Calculated properties

- amorphous WO3, reaction W-O + HBr → W-Br + H-O of one molecule with one W-O bond, at one 1.91 Å bond picked as typical, with the attacked W bonded to 5 O, and the leaving O to 2 W at an angle of 108° to the bond, before the molecule comes: r²SCAN+rVV10 (remark: a learned potential made the glass; its cells are open ones, with large voids) Bader effective charge of the W being attacked 2.99 e, QTAIM charge of the leaving O atom -1.05 e